First-principles data

* ordered Ti1.5Zr0.5BiP in P-6m2, P3m1 atomic arrangement with 23% mixed pairs: PET-OMat-S (machine-learned potential) ΘD (elastic) 327.6 K